{"formula": "low-cristobalite SiO2(101) (single-silanol coverage: 4.9 nm⁻²)", "case": "band of the bend of OH bonded to Si (mixed with the Si-O stretch of OH bonded to Si; motion of the slab's own bonds; one mode per cell) at the reacting site before the step O-SiMe3* + ZrCp(NMe2)3 → O-Zr(C5H5)(NMe2)2* + SiMe3(NMe2) (earlier: SiMe3(NMe2) binds at O-H and loses NMe2 as HNMe2), 1.6 nm² per periodic cell", "xc": "rev-vdW-DF2", "remark": "such values missed their lab check in r2SCAN+rVV10", "harmonic frequency [cm-1]": 974}